DFT results

Q: What does harmonic transition-state theory on rev-vdW-DF2 give for the reaction Ru(CH2CHCH2)2(cod)* → Ru(cyclo[CCH2CH2CHCHCH2CH2CH])(CH2CHCH2)2* + H* on Ru(0001) precovered with 7.5 CO per nm² (1.59 nm² cell, cod: 1,5-cyclooctadiene) (remark: this method missed its lab check on clean surfaces' barriers; the barrier may be too high, as the path starts above the reactants' lowest state; may be too fast, as any rise to the separated fragments isn't counted)?
A: The decadic logarithm of the forward rate coefficient in s⁻¹ at 200 °C is -1.7, the decadic logarithm of the forward rate coefficient in s⁻¹ at 300 °C is 0.8 and the decadic logarithm of the forward rate coefficient in s⁻¹ at 400 °C is 2.6.

Task: estimate the rev-vdW-DF2//r2SCAN+rVV10 result for the reaction 1/2 H2(g) → H(surface) on MoS₂ nanosheet one layer thick, carrying 1.4 H adatoms per square nanometre (surface unit cell of 1.40 nm²) (remark: not checked against measurements).
Answer: mean reaction energy between zero coverage and this coverage 1.30 eV

Q: What does DFT (LDA) give for the P21/c monoclinic phase of Hf₀.₂₅Zr₀.₇₅O₂ with La dopants at 12.5% of cation sites and charge-neutralizing O vacancies at 3.12% of sites (relaxed lattice parameters and positions (zero stress), one Zr₂₁Hf₇La₄O₆₂ SQS, no configurational averaging) (remark: not checked against measurements)?
A: The orientationally averaged ε_∞ is 5.12.

Q: What does r2SCAN+rVV10 give for a V_O defect in the vicinity of the polar-face 4H-SiC/nitrided SiO₂ interface (0.4 Å into the amorphous SiO2 from interface 1, the Si face, (0001), of 4H-SiC against nitrided SiO2, total charge 0, reaction: Si-Si + HF → Si-F + H-Si) (remark: one path at one site in one model; may include a change elsewhere in the stack; not checked against measurements)?
A: The forward activation energy is 0.99 eV, the energy of the transition state relative to the final state is 2.44 eV and the energy change of the reaction (products minus reactants) is -1.45 eV.

Q: What does ωB97X-D3(BJ) give for the gas-phase reaction WCl₄F + HF → WCl₃F₂ + HCl?
A: The ΔS of reaction at 1 bar and 298 K is 2.8 J/(mol K) and the zero-point energy correction to the reaction enthalpy is -3.9 kJ/mol.

Task: estimate the ωB97X-D3(BJ) result for the gas-phase oxidative addition Ir(hfac)(CO)2 + N2H4 → Ir(hfac)(NH2)2(CO)2 (hfac: hexafluoroacetylacetonate).
Answer: first reactant's Hirshfeld charge on iridium 0.10 e, length of the N-N bond of the second reactant that undergoes reaction 1.42 Å, Mayer bond index of the reacting N–N bond of the second reactant 1.08 and reaction-site N charge in the second reactant from Hirshfeld population analysis -0.23 e

Q: What does transition-state theory on r2SCAN+rVV10 with PBEsol's prefactor give for a single W adatom at a close-packed step of Ta(110) (remark: this method missed its lab check on barriers; the slab's magnetism may be an artefact)?
A: The rate constant k(25 °C) per path for hops along the step's lower edge is 3.3 s⁻¹, the rate constant k(100 °C) per path for hops along the step's lower edge is 750 s⁻¹, the rate constant k(250 °C) per path for hops along the step's lower edge is 360000 s⁻¹ and the rate constant k(400 °C) per path for hops along the step's lower edge is 1.1e+07 s⁻¹.

Q: What does r2SCAN-D4//ωB97X-D3(BJ) give for the gas-phase dissociation NbF4(NEtMe) → NbF3(NEtMe) + F (remark: not checked against measurements)?
A: The energy required to break the bond at T = 0 K is 5.49 eV.

Q: What does hybrid DFT (HSE06) give for an Y substitutional on Zr next to a H interstitial (Y_Zr–Hᵢ) in ordered Hf₀.₅Zr₀.₅O₂ [No. 7] (net spin moment: 1 μB for charge -1, 0 μB for charge -2, metastable defect configuration for charge -2) (remark: one charge is never the lowest (negative U); the host also self-traps holes; such energies were too low in their lab check)?
A: The photon energy of vertical emission on hole capture at charge -2, if radiative is 0.77 eV.

Task: estimate the DFT (r2SCAN) result for an O atom (bonded to 2 In and 1 Ga; 3.20 Å from the defect) at interstitial H (charge +1; as a hydroxyl; nearest metals Ga at 2.2 Å, Ga at 2.4 Å, Ga at 2.7 Å, Ga at 2.7 Å and Ga at 2.8 Å) in amorphous In-Ga oxide (In:Ga = 1:2) (remark: not checked against measurements; a learned potential made the glass; includes a lasting rearrangement of the glass; without the cell's charged background, about 0.2 eV higher per unit of positive charge; with the core hole its sign may differ).
Answer: ΔE_B(O 1s, initial state) with respect to the pristine-film O average -0.18 eV and initial-state O 1s core-level binding energy shift relative to the same atom in the defect-free structure 0.17 eV

Task: estimate the DFT (r2SCAN) result for a Zn atom (bonded to 5 O; to 4 O without the defect; 2.30 Å from the defect) at interstitial H (charge -1; as a hydroxyl; nearest metals Zn at 2.3 Å, Zn at 2.4 Å, Ga at 2.7 Å, Zn at 2.9 Å and Ga at 3.0 Å) in non-crystalline In–Ga–Zn oxide with [In]:[Ga]:[Zn] = 2:1:3 (remark: not checked against measurements; a learned potential made the glass; it may ionize in a larger cell; metals trap two of the electrons, and in HSE06 such forms are almost never as stable as charge +1; without the cell's charged background, about 0.2 eV higher per unit of positive charge; with the core hole its sign may differ).
Answer: ΔE_B(Zn 1s, initial state) with respect to the pristine-film Zn average -0.35 eV and initial-state Zn 1s core-level binding energy shift relative to the same atom in the defect-free structure -0.82 eV

Q: What does TASK give for V_O defect in the interface region of SiO₂ on Si(001) (a-SiO₂ side, 3.1 Å from interface 2, site with 2 Si nearest neighbors) (remark: one site in one model; one charge is only metastable; the carrier is trapped on other atoms nearby; its rebonding leaves an atom further out short of a bond; the defect moves or rebonds away from this site; the same calculation in HSE06 missed its lab check)?
A: The (+1/0) charge transition level above the Si VBM is -1.49 eV.